According to r²SCAN, a Zn atom (bonded to 4 O; 3.07 Å from the defect) at an O vacancy (charge +2; the missing O was bonded to 2 In and 2 Zn; nearest metals In at 2.2 Å, In at 2.4 Å, Zn at 2.7 Å, Zn at 2.9 Å and Zn at 3.1 Å) in a-InGaZnO₄ (cooling rate 270 K/ps) (remark: not checked against measurements; a learned potential made the glass; without the cell's charged background, about 0.2 eV higher per unit of positive charge; with the core hole its sign may differ) has an initial-state Zn 1s core-level binding energy shift relative to the Zn average in the defect-free film of 0.51 eV and a defect-induced initial-state shift in the Zn 1s binding energy of the same atom of 0.24 eV.